compound	symmetry	case	method	remark	volumetric strain [%]
Zn5HgSe3Te3	P3m1, trigonal	at 1.5 GPa	r2SCAN meta-GGA	-	-2.658
NiAs-type VS	P63/mmc	at 2.5 GPa	r2SCAN meta-GGA	-	-1.437
MoSiO2	P3m1, trigonal	at 4 GPa	r2SCAN+rVV10	-	-3.370
MnCoZn2	I4/mmm, tetragonal	at 9 GPa	DFT (PBEsol)	-	-5.384
AuTaBr6	R-3	at 2 GPa	HSE06 hybrid DFT	-	-8.616
Mo2V2C3	R3m, rhombohedral	at 4 GPa	r2SCAN meta-GGA	-	-1.321
Nb5C4N	R-3m, rhombohedral	at 2.5 GPa	r2SCAN meta-GGA	-	-0.796
Pd2Si (palladium silicide)	P63/mmc, hexagonal	at 15 GPa	r2SCAN meta-GGA	-	-6.757
ScHfN	P-6m2, hexagonal	at 2.5 GPa	r2SCAN meta-GGA	-	-1.747
CdMn3Se2Te2	R3m, rhombohedral	at 1 GPa	DFT (PBEsol)	not the ground state	-2.478
WPd7	I4/mmm, tetragonal	at 4.5 GPa	r2SCAN meta-GGA	-	-2.038
Ho2CN2O2	P-3m1, trigonal	at 10 GPa	DFT (PBEsol)	-	-6.605
infinite-layer SrCuO2	P4/mmm	at 8 GPa	r2SCAN meta-GGA	-	-5.807
KAlSe2	I-42d, tetragonal	at 4 GPa	HSE06 hybrid DFT	-	-12.41
RuPt3	P4/nmm, tetragonal	at 5 GPa	r2SCAN meta-GGA	-	-1.670
ZnGa2S4 (zinc thiogallate)	P-3m1, trigonal	at 2 GPa	HSE06+D3	-	-5.346
PbHgZnTe3	I4mm, tetragonal	at 4 GPa	r2SCAN meta-GGA	-	-7.033
Ba2SrRuS6	I4/m, tetragonal	at 1.5 GPa	DFT (PBEsol)	-	-2.357
N (nitrogen)	C2/m, monoclinic	at 1 GPa	HSE06+D3	-	-14.18
Co2AuCu2In	P3m1, trigonal	at 16 GPa	DFT (PBEsol)	-	-7.782
Sn3Si3C8	R3m, rhombohedral	at 1.5 GPa	r2SCAN meta-GGA	-	-0.840
MgGeZnSe3	P3m1, trigonal	at 1.5 GPa	HSE06 hybrid DFT	-	-2.054
CoIr3Ge2	P-6m2, hexagonal	at 2 GPa	r2SCAN meta-GGA	-	-0.720
Pb2ZnSnTe4	P4/mmm, tetragonal	at 1.5 GPa	r2SCAN meta-GGA	-	-3.285
YNi4B	P6/mmm	at 2.5 GPa	r2SCAN meta-GGA	-	-1.402
Ga7N2As3Sb2	R3m, rhombohedral	at 2 GPa	r2SCAN meta-GGA	-	-2.574
Sc5GaTe4	I4/m, tetragonal	at 1 GPa	r2SCAN meta-GGA	-	-1.519
CaPdCuGa2	I-4m2, tetragonal	at 7.5 GPa	r2SCAN meta-GGA	-	-8.408
SrMoPO2	P4/mmm	at 4 GPa	r2SCAN meta-GGA	-	-2.564
ZrNiGe	P4/nmm	at 10 GPa	r2SCAN meta-GGA	-	-5.563
Ti3MoPd2	P-3m1, trigonal	at 16 GPa	r2SCAN meta-GGA	-	-7.441
Nb3Co8Pt	P3m1, trigonal	at 3 GPa	r2SCAN meta-GGA	-	-1.403